{"formula": "wurtzite LiBr (101̄0)", "sg": "P6₃mc, No. 186", "case": "7.2 Å thick film", "xc": "DFT-PBEsol", "mean NN distance [Å]": 2.430, "film thickness (nucleus to nucleus) [Å]": 5.055, "shortest interatomic distance [Å]": 2.397}
{"formula": "Zr₂TiC₂ (010)", "sg": "C2/m, No. 12", "case": "9.3 Å thick film", "xc": "PET-OMat-S (machine-learned potential)", "specific surface energy [J/m²]": 1.54}
{"formula": "AgGaSeSO₈", "sg": "Cm, No. 8", "xc": "TASK", "calculated energy gap [eV]": 2.94}
{"formula": "B11 TiAu", "case": "Bi incorporated on the Au sublattice, Bi doping level: 6.25%", "xc": "DFT-PBEsol", "density of electronic states g(E) within roughly 0.4 eV on either side of the Fermi level [states/eV per atom]": 0.602}
{"formula": "SrCaAu₂Zn₂ (112̄0)", "sg": "P3̄m1, No. 164", "case": "6.8 Å thick film", "xc": "DFT (LDA)", "remark": "doubtful: it includes the strain energy of another functional's geometry", "specific surface energy [J/m²]": 1.29}
{"formula": "Ag3CuIn", "sg": "Pnma", "case": "(100) surface, 7.0 Å film", "xc": "r2SCAN+D3(BJ)-ATM", "vacuum work function [eV]": 4.09}
{"formula": "Cr₃Fe₃GeAs₂ (101̄0)", "sg": "P6̄2m, No. 189", "case": "10.2 Å thick film", "xc": "DFT-PBEsol", "vacuum work function [eV]": 4.27}
{"formula": "Ta₉As₂Te₁₆", "sg": "P1, No. 1", "case": "far configuration", "xc": "rVV10", "density of electronic states g(E) within roughly 0.4 eV on either side of the Fermi level [states/eV per atom]": 0.459}